First-principles data

cleavage of the silicon–chlorine bond by aqueous F⁻ on a halogen-etched silicon surface modeled as a SiH(SiH3)2–Cl cluster, 3 further explicit waters, etchant at 1 mol/L, associative path
functional: DLPNO-CCSD(T)/CBS//B3LYP-D4 plus ωB97M-V/SMD solvation
remark: this method missed its lab check
Gibbs free energy of the reactant complex relative to the separated reactants at 25 °C: 36.0 kJ mol⁻¹
Gibbs free energy change for forming the intermediate adduct from the separated reactants at 25 °C: -26.4 kJ mol⁻¹
product-complex free energy at 25 °C, referenced to the free reactants: -30.7 kJ mol⁻¹

the aqueous cleavage of the Ge-Si bond of GeH2(OH)-SiH3 (a cluster model of SiGe) by water, 3 further explicit waters, in pure water, direct path with no adduct
functional: r²SCAN-D4/SMD//B3LYP-D4
remark: this method missed its lab check
Gibbs free energy of the reactant complex relative to the separated reactants at 25 °C: 8.7 kJ mol⁻¹
first-step Gibbs energy barrier relative to the infinitely separated reactants (Ge–O bond making, Ge–Si bond breaking and H transfer, 25 °C): 160.2 kJ mol⁻¹
intermediate free energy referenced to the free reactants (bond broken, entering group bonded to the centre, 25 °C): 138.6 kJ mol⁻¹
product-complex free energy at 25 °C, referenced to the free reactants: -5.9 kJ mol⁻¹

the aqueous cleavage of the Si-N bond of Si(OH)3-NHSiH3 (a cluster model of silicon nitride) by HF with acetic acid, 3 further explicit waters, etchant at 1 mol/L, its parts already together, associative path
functional: ωB97M-V/C-PCM//B3LYP-D4
remark: this method missed its lab check
Gibbs free energy of the reactant complex relative to the separated reactants at 25 °C: 29.5 kJ mol⁻¹
relative Gibbs energy of TS1 (Si-F formation, 25 °C, separated reactants taken as zero): 37.7 kJ mol⁻¹
Gibbs free energy change for forming the intermediate adduct from the separated reactants at 25 °C: -8.8 kJ mol⁻¹
Gibbs energy at 25 °C of the second transition state, where the silicon–nitrogen bond breaks, referenced to infinitely separated reactants: 3.5 kJ mol⁻¹
product-complex free energy at 25 °C, referenced to the free reactants: -37.9 kJ mol⁻¹

aqueous cleavage of the Si-Si bond of SiH3-SiH3 (a cluster model of silicon) by HO2⁻ (keeping its O-O bond), 3 further explicit waters, etchant at 1 mol/L, associative path
functional: ωB97M-V/SMD//B3LYP-D4
remark: this method missed its lab check
Gibbs free energy of the reactant complex relative to the separated reactants at 25 °C: 26.0 kJ mol⁻¹
relative Gibbs energy of TS1 (Si-O formation, 25 °C, separated reactants taken as zero): 28.3 kJ mol⁻¹
Gibbs energy change from the separated reactants to the first intermediate (adduct) at 25 °C: 19.7 kJ mol⁻¹
relative Gibbs energy ΔG of INT2 (bond cleaved, incoming group bound to the central atom, 25 °C, separated reactants as zero): 43.0 kJ mol⁻¹
relative free energy of TS3 (2 H transfers, 25 °C, isolated reactants = 0): 59.1 kJ mol⁻¹
product-complex free energy at 25 °C, referenced to the free reactants: -70.5 kJ mol⁻¹